Simulation summary

According to HSE06 ΔSCF on r²SCAN+rVV10 geometries, a C atom (in C6H10; bonded to 2 H and 2 C; one of 2 alike) of reacted 3-hexyne (inserted into a surface Si-Si bond) on Si(100)-(2×1), with one OH and one H on each dimer, and every OH on the same side of the row (coverage 0.85 per nm²) (remark: not checked against measurements; other products may be lower) has a core-level C 1s binding-energy shift (relative to C bonded to 2 H and 2 C in gaseous hexyne) of -1.92 eV.
According to r²SCAN ΔSCF on r²SCAN+rVV10 geometries, a C atom (bonded to O and 2 C, and to O of the surface) of intact adsorbed acetylacetone (enol) on HfO2(-111) (monoclinic, hydroxylated, 2.3 terminal OH nm⁻² + 2.3 bridging OH nm⁻²) (surface coverage 0.76 nm⁻²) (remark: not checked against measurements; at best metastable, as a reacted form is lower; a bond of the surface opens) has a core-level C 1s binding-energy shift (relative to C bonded to O and 2 C in gaseous Hacac, 1.31, 1.38 and 1.49 Å from its heavy neighbours) of -0.06 eV, an initial-state part of the C 1s shift (relative to C bonded to O and 2 C in gaseous Hacac, 1.31, 1.38 and 1.49 Å from its heavy neighbours) of 1.02 eV and a final-state (screening) part of the C 1s shift (relative to C bonded to O and 2 C in gaseous Hacac, 1.31, 1.38 and 1.49 Å from its heavy neighbours) of -1.08 eV.
At the PBEsol ΔSCF on r²SCAN+rVV10 geometries level, a C atom (in a molecule with no bond to the surface; bonded to 2 H, O and C) of intact adsorbed EtOH on silylated SiO2 (α-cristobalite, (101) face) with 2.4 –OSi(CH₃)₃ and 2.4 residual OH per nm² (surface coverage 0.61 nm⁻²) (remark: not checked against measurements; one of several forms of this termination) shows a core-level C 1s binding-energy shift (relative to C bonded to 2 H, O and C in gaseous EtOH) of -1.17 eV.
According to PBEsol ΔSCF on r²SCAN+rVV10 geometries, a C atom (in C9H24HfN3; bonded to 2 H, N and C; C-N 1.46 Å, C-C 1.52 Å) of the adsorbed product of the step Hf(NEtMe)4 → Hf(NEtMe)3* + NEtMe* on pristine (0001) facet of α-phase Al2O3 (surface coverage 0.73 nm⁻²) (remark: not checked against measurements; the product may have lower forms) has a core-level C 1s binding-energy shift (relative to C bonded to 2 H, N and C in gaseous Hf(NEtMe)4) of -0.82 eV.
According to RPBE ΔSCF on r²SCAN+rVV10 geometries, a C atom (bonded to 3 H and C; C-C 1.50 Å; one of 3 alike) of intact adsorbed Si(OEt)4 on clean Ru(0001) surface (surface coverage 0.99 nm⁻²) (remark: not checked against measurements; the hole is probably overscreened in this small cell) has a core-level C 1s binding-energy shift (relative to C bonded to 3 H and C in gaseous Si(OEt)4, after adding the adsorbate-free surface's work function) of -0.22 eV.
At the PBEsol ΔSCF on r²SCAN geometries level, the oxygen interstitial in 4H-SiC (4H polytype, charge -2, atom: C with 4 Si at 1.82 to 1.95 Å and 1 O at 2.31 Å, 2.3 Å from the defect) (remark: such values missed their lab check) shows a core-level C 1s binding-energy shift (relative to the same site in the perfect crystal) of -1.34 eV and a core-level C 1s binding-energy shift (relative to the mean over C's sites in the perfect crystal) of -1.32 eV.
According to PBEsol ΔSCF on r²SCAN+rVV10 geometries, a C atom (in C3H9Si; bonded to 3 H and Si; one of 3 alike) of reacted SiMe3(OMe) (split into C3H9Si (on O) and CH3O (on Mo)) on (110) surface of molybdenum with a 2×1 superstructure of oxygen in threefold hollows at half-monolayer coverage (surface coverage 0.89 nm⁻²) (remark: not checked against measurements; other products may be lower) has a core-level C 1s binding-energy shift (relative to C bonded to 3 H and Si in gaseous SiMe3(OMe), after adding the adsorbate-free surface's work function) of -0.53 eV.
At the PBEsol ΔSCF on r²SCAN+rVV10 geometries level, a C atom (in C7H12HfNO; bonded to 3 H and N; one of 2 alike) of the adsorbed product of the step O-Hf(C5H5)(NMe2)2* + H2O → O-Hf(C5H5)(NMe2)(OH)* + HNMe2 (earlier: HfCp(NMe2)3 binds at O-H and loses NMe2 as HNMe2) on hydroxyl-covered monoclinic ZrO2(-111) with a bridging OH density of 4.5 × 10¹⁴ cm⁻² (surface coverage 0.75 nm⁻²) (remark: not checked against measurements; the product may have lower forms) shows a core-level C 1s binding-energy shift (relative to C bonded to 3 H and N in gaseous HfCp(NMe2)3) of -0.57 eV.
At the PBEsol ΔSCF on r²SCAN+rVV10 geometries level, a C atom (in C4H12NSi; bonded to 3 H and Si; one of 2 alike) of reacted SiMe3(NMe2) (split into C4H12NSi (on Ga and N) and CH3 (on Ga)) on bare GaN(10-10) (coverage 1.01 per nm²) (remark: not checked against measurements; other products may be lower) shows a core-level C 1s binding-energy shift (relative to C bonded to 3 H and Si in gaseous SiMe3(NMe2)) of -0.35 eV.
According to PBEsol ΔSCF on r²SCAN+rVV10 geometries, a C atom (bonded to O and 2 C, and to O of the surface) of intact adsorbed acetylacetone (enol) on Ir(111) with one fcc-bound O atom per four top-layer Ir atoms (2×2 periodicity) (surface coverage 0.98 nm⁻²) (remark: not checked against measurements; a bond of the surface opens) has a core-level C 1s binding-energy shift (relative to C bonded to O and 2 C in gaseous Hacac, 1.31, 1.38 and 1.49 Å from its heavy neighbours, after adding the adsorbate-free surface's work function) of -0.40 eV.
At the RPBE ΔSCF on r²SCAN+rVV10 geometries level, a C atom (bonded to H and 2 C, and to Ti of the surface; one of 2 alike) of intact adsorbed thiophene on bare TiN(100) surface (surface coverage 0.86 nm⁻²) (remark: not checked against measurements) shows a core-level C 1s binding-energy shift (relative to C bonded to H and 2 C in gaseous thiophene, after adding the adsorbate-free surface's work function) of -3.21 eV.
At the r²SCAN ΔSCF on r²SCAN+rVV10 geometries level, a C atom (bonded to 2 N, and to Si of the surface) of intact adsorbed 1,3-dimethylimidazol-2-ylidene on hydrogen-passivated Si0.5Ge0.5(100)-2×1 surface (one H on each dimer atom) (surface coverage 0.82 nm⁻²) (remark: not checked against measurements; one random arrangement of the alloy; at best metastable, as a reacted form is lower; a bond of the surface opens; less sure, as electrons probably drifted into a level that the hole pulls down) shows a core-level C 1s binding-energy shift (relative to C bonded to 2 N in gaseous IMe) of 1.75 eV and a final-state (screening) part of the C 1s shift (relative to C bonded to 2 N in gaseous IMe) of -2.04 eV.